First-principles data

Within r2SCAN, Y3ZnIn2 in P4/mmm is found to have a magnitude of C$_{Q}$(In) of 109 MHz and a highest-frequency In NQR line of 18.2 MHz. Ba$_{3}$Cu$_{2}$Zn$_{2}$P$_{4}$ in P$\bar{3}$m1 was studied in r2SCAN, where its magnitude of C$_{Q}$(Zn) equals 1.09 MHz and its highest-frequency Zn NQR line equals 0.327 MHz. ScTaFe2 in P4/mmm was studied in r2SCAN, where its magnitude of C$_{Q}$(Ta) equals 687 MHz, its highest-frequency Ta NQR line equals 147 MHz, its principal EFG component V$_{zz}$ at the Fe site equals -0.25 ×10²¹ V/m² and its η of the EFG at Fe equals 0.00. KNa$_{4}$SbO$_{5}$ in C2/m was studied in r2SCAN, where its magnitude of C$_{Q}$(Sb) equals 340 MHz and its highest-frequency Sb NQR line equals 102 MHz.